{"compound": "Pd6Ge2Si", "space_group": "P-6, No. 174", "method": "PET-OMat-S (machine-learned potential)", "incompressibility [GPa]": 145}
{"compound": "ordered Sn0.1Si0.4Ge0.5", "space_group": "I-4, No. 82", "system": "-0.8% uniaxial strain along [001]", "method": "GFN1-xTB (tight binding)", "volume per atom [Å³/atom]": 24}
{"compound": "Zr3MoN4", "space_group": "Cmmm, No. 65", "system": "at 3 GPa", "method": "DFT-PBE", "DOS within ~0.2 eV of EF [states/eV per atom]": 0.312}
{"compound": "ordered Ge0.5Sn0.5N", "space_group": "R-3m, No. 166", "method": "optB88-vdW", "E_form [eV per atom]": 0.5}
{"compound": "Hf5SiN8", "space_group": "I-4, No. 82", "method": "DFT-PBEsol", "CBM effective mass [m_e]": 2.15}
{"compound": "ZrSi5N8", "space_group": "I-4, No. 82", "system": "+1.5% biaxial strain in the (001) plane, other dimensions held", "method": "PET-OMAD-S (machine-learned potential)", "E_strain [meV per atom]": 7.512, "mean biaxial stress (tension positive) [GPa]": 7.421}
{"compound": "AuAsSn2O6", "space_group": "Pmm2, No. 25", "method": "MACE-MPA-0 (machine-learned potential)", "E_form [eV per atom]": -1.1}
{"compound": "Ge4ScBi3Te10", "space_group": "Pm, No. 6", "method": "rev-vdW-DF2", "volume per atom [Å³/atom]": 33}
{"compound": "In4Ga3BN8", "space_group": "Pm, No. 6", "method": "DFT-PBE", "CBM effective mass [m_e]": 0.07}
{"compound": "ordered WS0.75SeTe0.25", "space_group": "Cm, No. 8", "method": "r2SCAN+D3(BJ)", "E_form [eV per atom]": -0.7}
{"compound": "PtS2", "system": "2D form", "method": "DFT-PBEsol", "E_vac − E_CBM [eV]": 4.6}
{"compound": "Bi2RuFeO6", "space_group": "R3, No. 146", "system": "-3% biaxial strain in the (0001) plane", "method": "DFT-PBE", "volume per atom [Å³/atom]": 13}